Computed values

We ran DFT (LDA) on monoclinic GaSiGe2 [P2] and found that its formation enthalpy is 0.2 eV/atom.
When trigonal NbWSe2S2 [P3m1] is calculated with PBE+D3(BJ), the formation enthalpy is -0.9 eV/atom.
When hexagonal Fe3Sn intermetallic [P63/mmc] is calculated with DFT (PBEsol), the formation enthalpy is 0.0 eV/atom.
We ran DFT (LDA) on HfTiOs2As2 [Amm2] and found that its formation enthalpy is -0.6 eV/atom.
In experiments on SiC (phase not stated), the formation enthalpy is -65.3 kJ/mol (298 K). We ran DFT (r2SCAN) on SiC [Cm] and found that its formation enthalpy is -0.1 eV/atom.
When Ba2CrMnO6 [P-3m1] is calculated with DFT (PBE), the formation enthalpy is -2.3 eV/atom.
We ran SevenNet-l3i5 (machine-learned potential) on monoclinic ordered CoGe0.25Si0.75 [P21] and found that its formation enthalpy is -0.5 eV/atom.
We ran PBE+U on spinel MnGa2O4 and found that its formation enthalpy is -2.2 eV/atom.
When La2YScO6 [P3m1] is calculated with DFT (r2SCAN), the formation enthalpy is -3.7 eV/atom.
We ran DFT (PBE) on trigonal zirconium tantalum niobium nitride (ZrTa2NbN4) [P3m1] and found that its formation enthalpy is -0.9 eV/atom.
When rhombohedral YLuSbBi [R3m] is calculated with DFT (PBE), the formation enthalpy is -1.0 eV/atom.
We ran DFT (LDA) on tetragonal scandium ruthenium nickel carbide (Sc2Ru3Ni3C2) [P-4m2] (remark: doubtful: it includes the strain energy of another functional's geometry) and found that its formation enthalpy is -0.3 eV/atom.
When tetragonal molybdenum arsenide (MoAs2) [I4/mmm] is calculated with rev-vdW-DF2, the formation enthalpy is 0.1 eV/atom.
When orthorhombic platinum palladium silicide (Pt3PdSi2) [Amm2] is calculated with MACE-MPA-0 (machine-learned potential), the formation enthalpy is -0.7 eV/atom.
We ran revTPSS on a 2D sheet of GeSb2S4 and found that its formation enthalpy is -0.2 eV/atom.
We ran DFT (LDA) on hexagonal Zr3Co3Ge2Si [P-6] (remark: doubtful: it includes the strain energy of another functional's geometry) and found that its formation enthalpy is -0.8 eV/atom.